Q: What does DFT-LDA give for Cs2P2SO5 (Imm2) (-1% biaxial strain in the (001) plane)?
A: The strain energy is 0.579 meV atom⁻¹ and the mean biaxial stress (tension positive) is -0.439 GPa.

Task: estimate the r²SCAN result for ruthenium (Ru) (-1.5% uniaxial strain along [11-20]) (remark: doubtful).
Answer: strain energy 5.035 meV atom⁻¹

Q: What does bond-order (force field) give for hexagonal cadmium telluride (+1.5% shear strain between [11-20] and [1-100])?
A: The strain energy is 0.379 meV atom⁻¹ and the shear component of the stress tensor is 0.231 GPa.

Task: estimate the GGA-PBEsol result for K4InI3Br2 (C2/m) (+2% uniaxial strain along [010]).
Answer: strain energy 1.507 meV atom⁻¹ and axial stress under uniaxial loading (tensile positive) 0.585 GPa